{"compound": "La6AsPSe4", "space_group": "C2/m", "method": "PET-OMat-S (machine-learned potential)", "lowest optical phonon frequency at Γ (imaginary shown as negative) [cm-1]": 73.73}
{"compound": "ordered Cd0.75Zn0.25S0.25Te0.75", "space_group": "No. 38", "method": "PBEsol", "bulk modulus B [GPa]": 45}
{"compound": "intermetallic RePt5", "space_group": "No. 65", "method": "SOGGA", "average volume per atom [Å^3/atom]": 15}
{"compound": "Zr2Hf2CN3", "space_group": "No. 123", "method": "SevenNet-0 (machine-learned potential)", "C44 [GPa]": 90.98, "polycrystalline Poisson's ratio ν (Hill average)": 0.305, "longitudinal sound speed in the polycrystalline material [km/s]": 6.338, "polycrystalline shear wave velocity [km/s]": 3.358, "Debye temperature Θ_D from the average sound velocity [K]": 485.2}
{"compound": "Ba2SeH2", "space_group": "No. 164", "system": "at 8 GPa", "method": "DD-r²SCANH", "computed minimum vertical band gap [eV]": 3.493}
{"compound": "VMo3N4", "space_group": "P-3m1", "method": "HSE06", "bulk modulus B [GPa]": 387}
{"compound": "RbKZn2P2", "space_group": "P-3m1", "method": "HSE06", "electron effective mass [mₑ]": 0.19}
{"compound": "Sn2OBr2", "space_group": "No. 12", "method": "rVV10", "remark": "without LO-TO splitting", "highest-frequency Γ mode without LO–TO splitting [cm-1]": 564}
{"compound": "yttrium hafnium oxide Y3HfO", "space_group": "No. 221", "method": "PBEsol+SOC", "N(E) within ~0.2 eV of E_F [states/eV per atom]": 1.185}
{"compound": "Ba2MgInZn2Ga4", "space_group": "C222", "method": "MACE-MPA-0 (machine-learned potential)", "polycrystalline shear wave velocity [km/s]": 2.137, "Debye temperature Θ_D from the average sound velocity [K]": 243.1}
{"compound": "trigonal silver dicyanamide", "system": "+1% uniaxial strain along [1-100]", "method": "PBEsol+D3(BJ)", "computed energy band gap [eV]": 3.2}
{"compound": "Hg4Mg3S5Se2", "space_group": "No. 160", "method": "MACE-MPA-0 (machine-learned potential)", "remark": "without LO-TO splitting", "highest-frequency Γ mode without LO–TO splitting [cm-1]": 339}
{"compound": "ordered La2Pt2Mg0.5Cd0.5", "space_group": "No. 12", "method": "HSE06", "average volume per atom [Å^3/atom]": 24}
{"compound": "indium bismuthide", "space_group": "No. 87", "method": "PBEsol", "remark": "without LO-TO splitting", "highest-frequency Γ mode without LO–TO splitting [cm-1]": 105}
{"compound": "germanium diphosphide", "space_group": "No. 205", "system": "at 8 GPa", "method": "MACE-MPA-0 (machine-learned potential)", "remark": "without LO-TO splitting", "highest-frequency Γ mode without LO–TO splitting [cm-1]": 495}
{"compound": "zinc indium gallium selenide Zn3InGaSe6", "space_group": "No. 160", "method": "GAM", "average volume per atom [Å^3/atom]": 26}
{"compound": "Cs2Sn2Br3Cl2I", "space_group": "Amm2", "method": "r2SCAN", "electron effective mass [mₑ]": 0.20}
{"compound": "intermetallic ScPt6Cu", "space_group": "No. 123", "method": "HSE06", "average volume per atom [Å^3/atom]": 15}
{"compound": "Cs2Y2S3Te", "space_group": "P3m1", "system": "-4.5% biaxial strain in the (0001) plane, other dimensions held", "method": "r2SCAN", "static dielectric constant": 11}
{"compound": "Rb2ZrBr5I", "space_group": "I4mm", "method": "r²SCAN+rVV10", "computed energy band gap [eV]": 2.7}
{"compound": "intermetallic Hf2WGa3", "space_group": "No. 166", "method": "PBEsol", "N(E) within ~0.2 eV of E_F [states/eV per atom]": 0.526, "shear modulus (VRH average) [GPa]": 90.59, "VRH Young's modulus [GPa]": 228.4, "C11 [GPa]": 258.5, "C12 [GPa]": 95.95, "C13 [GPa]": 108.5}
{"compound": "CuIn4AlTe8", "space_group": "P-42m", "method": "r2SCAN", "E_form [eV atom⁻¹]": -0.4}
{"compound": "Al2BP2As", "space_group": "No. 156", "method": "GW (G0W0@r²SCAN)", "computed minimum vertical band gap [eV]": 2.239}
{"compound": "tungsten titanium carbide WTi2C3", "space_group": "No. 8", "system": "on the lattice of WMo2C3", "method": "HSE06", "computed energy band gap [eV]": 0.0}